{"compound": "a-SiO2 slab with 4.1 surface OH per nm²", "system": "bis(ethylcyclopentadienyl)ruthenium adsorbed on a full inhibitor layer of (3-aminopropyl)triethoxysilane (bound by APTES + H* → SiC7H18NO2* + C2H6O; 1.4 per nm²), less one molecule per cell,, supercell area of 1.45 nm²", "method": "ωB97M-V//r2SCAN+rVV10", "remark": "not checked against measurements; one patch of a glass that a learned potential made; the slab has a lower form", "molecular adsorption energy (negative if bound) [eV]": -1.30}
{"compound": "bare W(110)", "system": "MoCl5 adsorbed on a full inhibitor layer of pentanenitrile (bound by BuCN → C5H8N* + ½ H2; 2.7 per nm²), 1.48 nm² cell", "method": "rev-vdW-DF2//r2SCAN+rVV10", "remark": "not checked against measurements", "molecular adsorption energy (negative if bound) [eV]": -1.54}
{"compound": "a-Si3N4 with 4.3 NH2/nm² and 4.3 NH/nm²", "system": "(cyclopentadienyl)tris(dimethylamido)hafnium adsorbed on a full inhibitor layer of trichloro(propyl)silane (bound by Si(nPr)Cl3 + H* → SiC3H7Cl2* + HCl; 2.6 per nm²), less one molecule per cell,, supercell area of 1.16 nm²", "method": "optB88-vdW//r2SCAN+rVV10", "remark": "not checked against measurements; one patch of a glass that a learned potential made; the slab has a lower form", "molecular adsorption energy (negative if bound) [eV]": -0.98}
{"compound": "bare Ru(0001)", "system": "(2,4-dimethylpentadienyl)(ethylcyclopentadienyl)ruthenium adsorbed on a full inhibitor layer of trimethoxy(propyl)silane (bound by Si(nPr)(OMe)3 → SiC6H15O3* + ½ H2; 1.9 per nm²), less one molecule per cell,, 1.57 nm² cell", "method": "rev-vdW-DF2//r2SCAN+rVV10", "remark": "not checked against measurements", "molecular adsorption energy (negative if bound) [eV]": -0.93}